Calculated properties

Crystal; Symmetry; Theory; Closest Co–F contact distance [Å]; Closest Li–F contact distance [Å]; Closest Rb–F contact distance [Å]
Rb3LiCo2F9; P-1; r²SCAN+U; 1.93; 2.13; 2.84